{"formula": "orthorhombic SnTeO4", "sg": "Cmmm", "xc": "LDA", "hole effective mass m_h* harmonically averaged over directions [mₑ]": 0.614}